DFT results

| Crystal | Space group | Case | Theory | Remark | Result |
|---|---|---|---|---|---|
| ZrTiTe3 | P-1 | Br substituting for Te (4-fold site), 1 in 18 | r2SCAN+SOC | doubtful: it includes the strain energy of another functional's geometry | substitution energy 0.00 eV |
| Zn5S4Te | #82 | (100) slab, 4.3 Å thick film | r2SCAN+D3(BJ) | - | surface energy 0.91 J/m2 |
| AgZn4 | C2/m | - | HLE17 | - | density of states within about 0.2 eV of the Fermi level 0.288 states/eV per atom |
| Li2MnTeO6 | #5 | (100) slab, 9.5 Å thick film | HSE | - | surface energy 1.18 J/m2 |
| SnGe2 | #119 | (100) slab, film thickness: 6.3 Å, termination: H | HSE12+SOC | - | computed smallest direct gap 1.607 eV |
| Nb2W2S7Te | #156 | - | HSE12s | - | density of states within about 0.4 eV of the Fermi level 0.398 states/eV per atom |
| Mg2HgZnSe4 | #8 | - | WC | - | computed band gap 0.66 eV |
| Ba4Zn3Ge | #25 | - | vdW-DF2 | - | density of states within about 0.4 eV of the Fermi level 0.926 states/eV per atom |